First-principles data

heavily doped GaP (F-43m) with 3.12% substitution of P by Se ([Se] = 7.7×10²⁰ cm⁻³) (regularly spaced neutral dopants, constrained to the pristine r2SCAN cell, no SO coupling) was studied in LAK on r²SCAN geometries (remark: the same calculation in HSE06 missed its lab check; the sampled k-points may miss some valleys), where its Fermi level with the valence band maximum set to zero equals 2.462 eV, its electron optical mass equals 0.443 m₀ and its ωp (unscreened) equals 1.55 eV.
Within r²SCAN, In-doped wurtzite CdS (P6₃mc) with 6.25% of the Cd sites replaced by In (1.2×10²¹ cm⁻³) (non-SOC calculation, ordered array of charge-neutral dopants, undoped r2SCAN+rVV10 cell parameters) (remark: the same calculation in HSE06 missed its lab check; the Fermi level is uncertain) is found to have a Fermi level with the valence band maximum set to zero of 2.732 eV and a blue shift of the absorption edge of 1.301 eV.
Within TASK on r²SCAN geometries, β-Ga2O3 (C2/m) with Re on 4.17% of the Ga sites (1.6×10²¹ cm⁻³) (periodic array of neutral dopants, site beside 6 O, at the undoped r2SCAN lattice, site symmetry m, no spin-orbit coupling) (remark: the same calculation in HSE06 missed its lab check; dopant states pin the Fermi level, so the carrier count is an estimate) is found to have a Fermi level with the valence band maximum set to zero of 4.303 eV and a blue shift of the absorption edge of 0.242 eV.
heavily doped InSb (F-43m) with 6.25% substitution of In by Si ([Si] = 9.0×10²⁰ cm⁻³) (non-SOC calculation, ordered array of charge-neutral dopants, undoped r2SCAN+rVV10 cell parameters) was studied in LAK on r²SCAN geometries (remark: the same calculation in HSE06 missed its lab check; the Fermi level is uncertain; the sampled k-points may miss some valleys), where its Fermi level with the valence band maximum set to zero equals 1.175 eV and its blue shift of the absorption edge equals 0.900 eV.
wurtzite CdSe (P6₃mc) in which 1.39% of the Cd sites hold Al, a dopant density of 2.4×10²⁰ cm⁻³ (non-SOC calculation, ordered array of charge-neutral dopants, undoped r2SCAN+rVV10 cell parameters) was studied in LAK on r²SCAN geometries (remark: the same calculation in HSE06 missed its lab check), where its Fermi level with the valence band maximum set to zero equals 2.196 eV, its blue shift of the absorption edge equals 0.817 eV, its electron optical mass equals 0.270 m₀ and its ωp (unscreened) equals 1.12 eV.
Within HSE06 on r²SCAN geometries, cubic SrTiO3 (Pm-3m) with F on 4.17% of the O sites (2.1×10²¹ cm⁻³) (periodic array of neutral dopants, at the undoped r2SCAN lattice, no spin-orbit coupling) (remark: this method missed its lab check; forms that distort the whole host were lower) is found to have a Fermi level with the valence band maximum set to zero of 3.708 eV, an electron optical mass of 0.779 m₀ and an ωp (unscreened) of 1.93 eV.
Within LAK on r²SCAN geometries, bulk AlP (F-43m) in which S substitutes for 6.25% of the P (N_S = 1.5×10²¹ cm⁻³) (regularly spaced neutral dopants, constrained to the pristine r2SCAN cell, no SO coupling) (remark: the same calculation in HSE06 missed its lab check) is found to have a Fermi level with the valence band maximum set to zero of 2.914 eV, an electron optical mass of 0.481 m₀ and an ωp (unscreened) of 2.09 eV.
Within LAK on r²SCAN geometries, GaAlAs2 (P-4m2) with Se on 3.12% of the As sites (6.8×10²⁰ cm⁻³) (ordered alloy, periodic array of neutral dopants, at the undoped r2SCAN lattice, no spin-orbit coupling) (remark: the same calculation in HSE06 missed its lab check; the sampled k-points may miss some valleys) is found to have a Fermi level with the valence band maximum set to zero of 2.212 eV, a blue shift of the absorption edge of 0.264 eV, an electron optical mass of 0.356 m₀ and an ωp (unscreened) of 1.63 eV.
Within r²SCAN, heavily doped AlP (F-43m) with 1.56% substitution of Al by Sn ([Sn] = 3.8×10²⁰ cm⁻³) (regularly spaced neutral dopants, constrained to the pristine r2SCAN cell, no SO coupling) (remark: the same calculation in HSE06 missed its lab check) is found to have a Fermi level with the valence band maximum set to zero of 2.144 eV, an electron optical mass of 0.395 m₀ and an ωp (unscreened) of 1.15 eV.
Within HSE06 on r²SCAN geometries, α-phase Ga2O3 (space group R-3c) with 4.17% of the O atoms replaced by Cl (2.6×10²¹ cm⁻³) (regularly spaced neutral dopants, constrained to the pristine r2SCAN cell, no SO coupling) (remark: this method missed its lab check) is found to have a Fermi level with the valence band maximum set to zero of 6.329 eV, an electron optical mass of 0.506 m₀ and an ωp (unscreened) of 2.66 eV.
Within LAK on r²SCAN geometries, bulk BP (F-43m) in which S substitutes for 3.12% of the P (N_S = 1.3×10²¹ cm⁻³) (regularly spaced neutral dopants, constrained to the pristine r2SCAN cell, no SO coupling) (remark: the same calculation in HSE06 missed its lab check) is found to have a Fermi level with the valence band maximum set to zero of 2.034 eV, an electron optical mass of 0.440 m₀ and an ωp (unscreened) of 2.05 eV.
In2O3 (Ia-3) with Te on 3.12% of the In sites (9.5×10²⁰ cm⁻³) (periodic array of neutral dopants, site beside 6 O, at the undoped r2SCAN lattice, site symmetry 3, no spin-orbit coupling) was studied in LAK on r²SCAN geometries (remark: the same calculation in HSE06 missed its lab check; another form is close in energy, and other methods may prefer it), where its Fermi level with the valence band maximum set to zero equals 3.210 eV, its blue shift of the absorption edge equals 1.309 eV, its electron optical mass equals 0.436 m₀ and its ωp (unscreened) equals 1.74 eV.